Relaxed structures from a DFT study of the reaction SiH2I2* → SiHI2* + H* on Si-terminated tetragonal MoSi2(112) precovered with 14.5 F per nm²

They can include metastable forms and reference structures, such as a clean host or a free molecule. Learned potentials proposed many of the starting structures, and made any amorphous part.

A slab (F18Mo24Si60), relaxed in rev-vdW-DF2 with the first 48 atoms held:
102
Lattice="12.8556 0 0 -3.222 9.6417 0 0 0 25" pbc="T T F"
Si 3.178 3.18 6
Si 9.606 3.18 6
Si -0.039 6.394 6
Si 6.389 6.394 6
Si 3.172 9.608 6
Si 9.6 9.608 6
Si 5.609 2.397 6.673
Si 12.036 2.397 6.673
Si 2.392 5.611 6.673
Si 8.82 5.611 6.673
Si -0.825 8.825 6.673
Si 5.603 8.825 6.673
Mo 1.581 1.583 7.321
Mo 8.009 1.583 7.321
Mo 4.793 4.797 7.321
Mo 11.22 4.797 7.321
Mo 1.576 8.011 7.321
Mo 8.004 8.011 7.321
Si 3.982 0.769 7.968
Si 10.41 0.769 7.968
Si 0.765 3.983 7.968
Si 7.193 3.983 7.968
Si 3.977 7.197 7.968
Si 10.404 7.197 7.968
Si 3.196 3.199 8.641
Si 9.624 3.199 8.641
Si -0.02 6.413 8.641
Si 6.407 6.413 8.641
Si 3.191 9.627 8.641
Si 9.619 9.627 8.641
Mo 5.597 2.385 9.289
Mo 12.024 2.385 9.289
Mo 2.38 5.599 9.289
Mo 8.808 5.599 9.289
Mo -0.836 8.813 9.289
Mo 5.591 8.813 9.289
Si 1.57 1.571 9.937
Si 7.997 1.571 9.937
Si 4.781 4.785 9.937
Si 11.209 4.785 9.937
Si 1.564 7.999 9.937
Si 7.992 7.999 9.937
Si 4 0.787 10.609
Si 10.428 0.787 10.609
Si 0.784 4.001 10.609
Si 7.212 4.001 10.609
Si 3.995 7.215 10.609
Si 10.423 7.215 10.609
Mo 3.194 3.177 11.221
Mo 9.597 3.182 11.227
Mo 6.381 6.385 11.231
Mo 3.179 9.603 11.213
Mo 9.594 9.612 11.241
Mo -0.021 6.416 11.293
Si 2.348 5.613 11.837
Si 5.584 2.315 11.909
Si 5.568 8.758 11.946
Si 11.984 2.353 12.023
Si 8.751 5.558 12.049
Si -0.888 8.842 12.036
Si 8.021 1.592 12.396
Si 1.655 1.637 12.517
Si 4.833 4.745 12.473
Si 11.21 4.808 12.485
Si 1.618 8.043 12.497
Si 8.018 8.025 12.459
Mo 0.805 4.018 13.13
Mo 4.084 0.777 13.191
Mo 4.018 7.187 13.198
Mo 10.414 7.258 13.223
Mo 10.361 0.801 13.259
Mo 7.175 3.933 13.257
Si -0.229 6.162 13.899
Si 2.962 2.892 14.218
Si 2.765 5.287 14.19
Si 5.493 2.515 14.51
Si 8.778 2.453 14.491
Si 2.703 9.011 14.452
Si 8.832 9.079 14.456
Si 5.635 5.788 14.562
Si 5.481 8.926 14.59
F 0.018 2.956 14.948
F 9.588 6.083 15.021
F 7.255 0.386 15.124
Si 11.37 2.222 15.075
Si 8.188 5.186 15.101
Si -1.464 8.617 15.077
F -0.065 9.507 15.058
F 0.804 0.424 15.182
F 10.621 3.7 15.294
F 7.179 6.622 15.279
F 0.403 6.729 15.309
F 2.569 2.57 15.765
F 2.209 8.614 15.93
F 5.18 5.344 16.05
F 8.593 8.584 15.97
F 8.625 2.206 16.077
F 5.516 2.402 16.112
F 5.756 8.569 16.132
F 11.477 1.69 16.57
F 8.223 4.797 16.637
F -1.52 8.135 16.585
